{"compound": "InGa3BSb5", "space_group": "R3m", "method": "DFT-r2SCAN", "calculated band-gap energy [eV]": 0.0}